Calculated properties

We ran ωB97M-V//ωB97X-D3(BJ) on gaseous AlCl2(OCH2CF3) (name: dichloro(2,2,2-trifluoroethoxo)aluminium) and found that its energy change on structural relaxation of the cation after vertical ionization is -0.63 eV.
We ran RPBE on rescaled r2SCAN geometries on a self-supporting film (orientation (110), thickness 0.69 nm) of PtAl (P2₁3) (12 atomic layers, both faces Al-terminated and cut 0.65 Å above the next Al/Pt layer) and found that its DOS at EF is 0.579 states/(eV atom).
We ran LDA on antiparallel bilayer ZrSe₂ sliding from AbC AcB to AbC BaC stacking (at +2% biaxial strain, sites lettered from the bottom, anions in capitals) (remark: the same calculation in r2SCAN+rVV10 missed its lab check) and found that its shear domain-wall width w from the Frenkel-Kontorova (FK) model is 4.44 nm.
When the reaction [C2H3O2]* + Hf(NMe2)4 → NMe2* + [C2H3O2]Hf(NMe2)3* (Hf(NMe2)4 = tetrakis(dimethylamido)hafnium) at a full inhibitor layer of acetic acid (bound by AcOH + OH* → C2H3O2* + H2O; 4.1 per nm²), less one molecule per cell, on native oxide of molybdenum, modeled as amorphous MoO₃ with 4.1 OH per nm² (1.46 nm² cell, gas at 10 Pa) is calculated with transition-state theory on HSE06-D3(BJ)//r2SCAN+rVV10 (remark: not checked against measurements; a structure isn't fully relaxed; from a constrained structure, not a true saddle; its electronic state is in doubt; one patch of a glass that a learned potential made; the product can fall back, so it assumes a further step that takes 1 s; the reference layer relaxed to a lower form; with estimated vibrations), the common logarithm of the net per-site reaction rate in s⁻¹ at 150 °C, competition from other reactions ignored is 1.4, the common logarithm of the net per-site reaction rate in s⁻¹ at 250 °C, competition from other reactions ignored is 0.9 and the common logarithm of the net per-site reaction rate in s⁻¹ at 350 °C, competition from other reactions ignored is -1.4.
When F on O's site in amorphous In-Ga-Zn oxide (In:Ga:Zn = 1:3:6) (mean over sites, Fermi level at the conduction band minimum, against ½F2 and ½O2) is calculated with r2SCAN (remark: a learned potential made the glass; not checked against measurements), the defect formation energy E^f[X^q] for q = +1 is -0.75 eV.
When the reaction ZrCp(NMe2)3 → C11H22N3Zr* + H* (by C-H scission; ZrCp(NMe2)3 = (cyclopentadienyl)tris(dimethylamido)zirconium) at a full inhibitor layer of aniline (bound by aniline → C6H6N* + ½ H2; 2.0 per nm²) on bare W(110) (1.48 nm² cell, gas at 10 Pa) is calculated with transition-state theory on r2SCAN+rVV10 (remark: not checked against measurements; its electronic state is in doubt; with estimated vibrations), the Ea(from adsorbed state, 250 °C) in the Arrhenius rate law is 0.37 eV, the log10(A / s⁻¹) for the reaction from the adsorbed state at 250 °C is 8.0 and the log10(k/s⁻¹) from the adsorbed state at 250 °C is 4.4.
When the reaction [C5HF6O2]* + Hf(NMe2)4 → NMe2* + [C5HF6O2]Hf(NMe2)3* (Hf(NMe2)4 = tetrakis(dimethylamido)hafnium) at a full inhibitor layer of hexafluoroacetylacetone (enol) (bound by Hhfac + OH* → C5HO2F6* + H2O; 2.5 per nm²) on OH-terminated amorphous HfO₂ (6.7 OH nm⁻²) (1.19 nm² cell, gas at 10 Pa) is calculated with transition-state theory on HSE06-D3(BJ)//r2SCAN+rVV10 (remark: not checked against measurements; from a constrained structure, not a true saddle; one patch of a glass that a learned potential made; with estimated vibrations), the log10(k/s⁻¹) from the adsorbed state at 250 °C is -29.5.
When bis(tert-butylimido)bis(dimethylamido)molybdenum adsorbed on a full inhibitor layer of butylphosphonic acid (bound by BuPO3H2 + OH* → PC4H10O3* + H2O; 5.4 per nm²), less one molecule per cell, on OH-terminated amorphous Al₂O₃ (7.2 OH nm⁻²) (1.11 nm² cell) is calculated with HSE06-D3(BJ)//r2SCAN+rVV10 (remark: not checked against measurements; crowded by its periodic images; one patch of a glass that a learned potential made; the reference layer relaxed to a lower form; the slab has a lower form), the molecular adsorption energy (negative if bound) is -0.88 eV.
We ran r2SCAN on an O atom (bonded to 1 In and 2 Ga; 3.90 Å from the defect) at an O vacancy (charge +2; the missing O was bonded to 1 In, 2 Ga and 1 Zn; nearest metals In at 2.3 Å, Zn at 2.3 Å, Ga at 2.4 Å, Ga at 2.7 Å and Ga at 2.9 Å) in InGaZnO₄ (amorphous) (remark: such values missed their lab check; a learned potential made the glass; includes a lasting rearrangement of the glass) and found that its ¹⁷O quadrupole coupling C_Q (eQV_zz/h) is 5.55 MHz and its electric-field-gradient (EFG) asymmetry η is 0.02.
When an O atom (neighbours Ga at 1.82 Å (which has 3 O), Zn at 1.89 Å (4 O), Ga at 1.95 Å (5 O); 3.1 Å from the defect) at an O vacancy holding one H (charge 0; as H on metal; the missing O was bonded to 3 Ga; nearest metals Ga at 1.7 Å, Ga at 1.7 Å, Ga at 2.0 Å, Ga at 3.3 Å and Zn at 3.4 Å) in a-GaZnO (Ga:Zn = 2:1) is calculated with LAK on r2SCAN geometries (remark: a learned potential made the glass; this form is never the stable one in HSE06), the s-projected atomic spin population (PAW sphere) is 0.007 electrons and the spin-up minus spin-down p occupancy of the atom's PAW sphere is 0.079 electrons.
We ran HSE06 on r2SCAN+rVV10 geometries on perovskite CaTiO3 with 1 Mg for Ti and 2 La for Ca in 8 formula units (lowest arrangement found, stress-free, space group P1) (remark: not checked against measurements) and found that its calculated band gap is 3.86 eV.
When the reaction CoCp(CO)2 → Co(C5H5)(CO)* + CO (CoCp(CO)2 = dicarbonyl(cyclopentadienyl)cobalt) at a full inhibitor layer of bis(dimethylamino)dimethylsilane (bound by SiMe2(NMe2)2 + H* → SiC4H12N* + C2H7N; 0.7 per nm²) on methylated a-SiO₂ (SiOCH model) with 2.8 Si-CH₃ and 1.4 OH per nm² (1.45 nm² cell) is calculated with optB88-vdW//r2SCAN+rVV10 (remark: not checked against measurements; one patch of a glass that a learned potential made; the slab may have a lower form), the ΔE‡ relative to the separated reactants is 1.72 eV, the activation energy from the adsorbed state is 2.46 eV, the change in transition-state energy on inhibition, inhibited minus uninhibited, most favourable site on each surface is 0.70 eV, the energy of the adsorbed products relative to the separated reactants is 1.53 eV and the reaction energy between isolated reactants and isolated products is 1.72 eV.
When Hf incorporated on the Si sublattice in beta-SiC is calculated with HSE06, the single stable charge state of the dopant is 0.00 e.
When the product complex of the gas-phase oxygen transfer Ru(C6H6) + N2O → RuO(C6H6) + N2 (triplet) is calculated with r2SCAN-D4//ωB97X-D3(BJ) (ωB97X-V for some structures) (remark: not checked against measurements), the H_rel (298 K, separated reactants as zero) is -325.8 kJ/mol.
When a Si atom (in H2ISi; bonded to 2 H and I, and to Ta of the surface) of reacted SiH2I2 (split into H2ISi (on Ta) and I (on Ta)) on bare cubic TaN(100), distorted (coverage 0.65 per nm²) is calculated with RPBE ΔSCF on r2SCAN+rVV10 geometries (remark: not checked against measurements; the thin slab distorts; the surface is metastable, as it has a lower form; the slab is probably too thin, so it may be 0.4 eV off; other products may be lower), the Si 2p3/2 XPS chemical shift vs. Si bonded to 2 H and 2 I in SiH₂I₂ vapor with the adsorbate-free surface's work function added is -4.53 eV.
When a Ga atom (bonded to 5 O; 2.66 Å from the defect) at an O vacancy holding one H (charge +1; as H on metal; the missing O was bonded to 2 In and 2 Ga; nearest metals In at 2.2 Å, Ga at 2.4 Å, Ga at 2.4 Å, In at 2.8 Å and Ga at 3.4 Å) in a-InGaO (In:Ga = 1:1) is calculated with LAK on r2SCAN geometries (remark: such values missed their lab check; a learned potential made the glass; the sign means little, as η is near 1), the NQCC C_Q for Ga-71 is 13.9 MHz.